Calculated properties

rhombohedral Ba3W2O9 (R-3m) / PET-OMat-S (machine-learned potential) / bulk elastic modulus 94 GPa
tetragonal LiLaRu2O6 (P4/mmm) / SevenNet-l3i5 (machine-learned potential) / bulk elastic modulus 168 GPa
TaCoGe2 (P4/nmm), on the lattice of HfCoGe2 / SevenNet-0 (machine-learned potential) / bulk elastic modulus 144 GPa
HfAu8 (I4/mmm) / MACE-MPA-0 (machine-learned potential) / bulk elastic modulus 132 GPa
triclinic CsRbLi2GeO4 (P-1) / MACE-MPA-0+D3(BJ) (machine-learned potential) / bulk elastic modulus 43 GPa
C6H9BF3NO (P21/c) / rVV10 / bulk elastic modulus 17 GPa
orthorhombic AlCoNiCu (Pmmm) / HSE06 hybrid DFT (remark: doubtful) / bulk elastic modulus 141 GPa
In2Al3P5 (R3m) / GFN1-xTB (tight binding) / bulk elastic modulus 69 GPa
orthorhombic ordered Ir2Si0.5Ge0.5 (Pmn21) / PET-OMat-S (machine-learned potential) / bulk elastic modulus 255 GPa
rhombohedral Mg2Cd5Se2Te5 (R3m) / PET-OMat-S (machine-learned potential) / bulk elastic modulus 37 GPa
orthorhombic Ag9Zn (Pmmm) / PET-MAD-S 1.6 (machine-learned potential) / bulk elastic modulus 84 GPa
rhombohedral SrZnO2 (R-3m) / vdW-DF2 / bulk elastic modulus 63 GPa
orthorhombic ordered Sn0.25Si0.25Ge0.5 (Pmm2) / r2SCAN meta-GGA / bulk elastic modulus 66 GPa
BaB2GeO6 (R-3) / DFT (PBEsol) / bulk elastic modulus 120 GPa
MgHg3S2Se2 (R3m), on the lattice of MgCd3S2Se2 / SevenNet-l3i5 (machine-learned potential) / bulk elastic modulus 50 GPa
monoclinic Mn2FePtNi8 (Cm) / PET-OMat-S (machine-learned potential) / bulk elastic modulus 182 GPa